formula, symmetry, system, functional, remark, result
In5As4Sb, I-4, +2.4% shear strain between [001] and [110], PET-OMat-S (machine-learned potential), -, strain energy 1.786 meV atom⁻¹; shear component of the stress tensor 0.766 GPa
HfTiNb8, Cmmm, +3% biaxial strain in the (010) plane, DFT (PBEsol), doubtful, strain energy 9.608 meV atom⁻¹
scheelite HfGeO4, -, +2.4% uniaxial strain along [100], DFT (PBEsol), -, strain energy 5.732 meV atom⁻¹; uniaxial tensile stress (negative in compression) 7.497 GPa
BaAg2Sn2, "I4/mmm, #139", +1.5% biaxial strain in the (100) plane, PET-OMAD-S (machine-learned potential), -, strain energy 3.660 meV atom⁻¹; average of the two in-plane principal stresses (tension taken as positive) 1.511 GPa
pyrochlore Lu2Ti2O7, -, "+1% uniaxial strain along [001], other dimensions held", PET-OMAD-S+D3(BJ) (machine-learned potential), -, strain energy 1.612 meV atom⁻¹; uniaxial tensile stress (negative in compression) 4.523 GPa
InSe, "C2/m, #12", -1.5% uniaxial strain along [001], r2SCAN+D3(BJ), doubtful: it relaxed to a cell whose proportions differ from the given one's by over 8%, strain energy 0.195 meV atom⁻¹; uniaxial tensile stress (negative in compression) -0.157 GPa
InAlAsSb, "Pmm2, #25", +2.4% uniaxial strain along [010], MACE-MPA-0 (machine-learned potential), -, strain energy 3.135 meV atom⁻¹; uniaxial tensile stress (negative in compression) 1.433 GPa
Ga5PAsSb3, "R3m, #160", "+1.5% uniaxial strain along [11-20], other dimensions held", DFT (PBEsol), -, strain energy 1.795 meV atom⁻¹; uniaxial tensile stress (negative in compression) 1.503 GPa